Formula & Symmetry & Theory & Remark & Energy of mixing from SrI2 and CaI2 in the P-62m structure [meV/atom] \\
\hline
Sr2CaI6 & No. 189 & LDA & doubtful: the cell and its end members may not have kept one structure & -11.25 \\